Simulation summary

## Si(100)-(2×1), with one F on each dimer atom, surface Si atom (bonded to 3 Si, and to I of the adsorbate; 1.5 Å below the adsorbate-free surface's top heavy atom) beside reacted SiH2I2 (split into FH2ISi (with F from the slab, with no bond to the surface) and I (on Si)), coverage 0.85 per nm²
HSE06 ΔSCF on r2SCAN+rVV10 geometries results
remark: its lab check passed, but had no case like this; other products may be lower
E_B(Si 2p3/2) (adsorbate-free surface E_vac = 0, calibrated to one experimental line): 106.35 eV
ΔBE(Si 2p3/2) vs. the substrate peak: 0.63 eV

## bixbyite indium sesquioxide [Ia-3], In-site Ag (AgIn), charge +1, spin 1/2, on the In site with 6 O at a mean 2.18 Å, about Ci symmetry, nucleus: In with 6 O at 2.13 to 2.22 Å, 3.87 Å from the atom with the most spin, mean of 2 alike
DD-PBE0 on HSE06 geometries results
remark: the sign means little, as η is near 1
indium-115 quadrupole coupling constant eQV_zz/h: -107 MHz

## a-SiOCN (11 at.% H, Si40O40N18C10H14 supercell), reaction Si-O + H2S → Si-SH + H-O of one molecule with one Si-O bond, for one 1.61 Å bond taken as typical, with O (2-fold coordinated by Si, bond angle 152°) displaced from the attacked Si (coordinated to 2 O, 1 N and 1 C)
r2SCAN on r2SCAN+rVV10 geometries results
remark: barely checked against measurements; the glass is a bond-switching model; probably about 0.2 eV too low, to judge by coupled cluster on molecules; the attacked bond doesn't fully break
barrier height ΔE‡ relative to the infinitely separated molecule and glass: 2.77 eV
activation energy relative to the molecule's lowest-energy state next to the bond: 1.96 eV

## fluorinated bixbyite Y2O3(111) surface (3.1 bridging F/nm²), O atom (in CHO2; bonded to C, and to 2 Y of the surface) of reacted HCOOH (split into CHO2 (on Y) and H (on O)), adsorbed at a surface density of 0.52 × 10¹⁴ per cm²
r2SCAN ΔSCF on r2SCAN+rVV10 geometries results
remark: not checked against measurements; other products may be lower
E_B(O 1s) − E_B(O 1s, O bonded to C in HCOOH gas): -1.97 eV
initial-state term of ΔE_B(O 1s) relative to O attached to C in HCOOH gas: -0.06 eV
O 1s BE shift due to final-state effects, referenced to O bound to C in HCOOH vapor: -1.91 eV

## monoclinic hafnium dioxide [P21/c], Mg–In complex (MgHf–InHf), charge -1, atom: Mg with 7 O at 2.03 to 2.31 Å, part of the defect
PBEsol ΔSCF on r2SCAN geometries results
remark: such values missed their lab check, which had only other elements; the frozen core may make Mg's shifts 10 to 20% too large
ΔE_B(Mg 2p) relative to Mg_Hf (q = -2): 0.40 eV

## (CH3)2NNH2(ads) on C2H5-precovered Ru(0001) with a C2H5 areal density of 4.9 × 10^14 cm⁻², cell cross-section 1.02 nm^2
r2SCAN+rVV10//rev-vdW-DF2 results
remark: the same calculation in rev-vdW-DF2 missed its lab check on clean surfaces; the layer has a lower arrangement that the search missed; the search may have missed a lower arrangement of the layer
E_ads (negative if bound): -1.09 eV
E_ads − E_ads(clean surface), positive if weaker: 0.97 eV

## bare (111)-oriented platinum surface, N atom (in C6H18HfN3; bonded to 2 C and Hf; one of 2 alike) of the adsorbed product of the step Hf(NMe2)4 → Hf(NMe2)3* + NMe2*, adsorbed at a surface density of 0.94 × 10¹⁴ per cm²
RPBE ΔSCF on r2SCAN+rVV10 geometries results
remark: its lab check passed, but had no case like this; the program warned about the relaxation's electronic state; the product may have lower forms
N 1s BE (vs. E_F, one-point calibration to experiment): 397.56 eV

## wurtzite aluminum nitride, Al-site Pd (PdAl), charge +2, spin 1/2, about Cs symmetry, nucleus: Al with 4 N at 1.87 to 1.96 Å, 3.21 Å from the atom with the most spin, mean of 2 alike
PBEsol on HSE06 geometries results
remark: the isotropic part lacks core polarization
²⁷Al isotropic hyperfine coupling constant: 4.80 MHz
²⁷Al dipolar hyperfine coupling b (A_∥ = a_iso + 2b): 0.87 MHz